Calculated properties

With PBE0, we obtain for La on Hf's site next to a vacancy of O in monoclinic HfO2 [P21/c] a binding energy of the complex (La_Hf^0 + V_O^2+ -> (La_Hf–V_O)^2+, energy cost of separating the pair) of 0.71 eV, a binding energy of the complex (La_Hf^- + V_O^2+ -> (La_Hf–V_O)^+, energy cost of separating the pair) of 1.28 eV, a binding energy of the complex (La_Hf^- + V_O^+ -> (La_Hf–V_O)^0, energy cost of separating the pair) of 0.97 eV, a binding energy of the complex (La_Hf^- + V_O^0 -> (La_Hf–V_O)^-, energy cost of separating the pair) of 0.40 eV and a binding energy of the complex (La_Hf^- + V_O^- -> (La_Hf–V_O)^2-, energy cost of separating the pair) of 0.23 eV.